DFT results

* AlCV2 (space group P63/mmc), lanthanum on the aluminum site: r2SCAN magnetic moment on the La atom 0 μ_B, V_rel 15.8 Å3, d_min(La-V) 2.80 Å, d_min(La-Al) 3.00 Å
* Si3Ti5 (space group P63/mcm), vacancy-mediated migration of lanthanum, substitutional on the Ti site, paired with V_Ti: r2SCAN La magnetic moment at the saddle point 0 μ_B, saddle-point relaxation volume 18.3 Å3, minimum La-Si distance at the transition state 2.77 Å, minimum La-Ti distance at the transition state 2.96 Å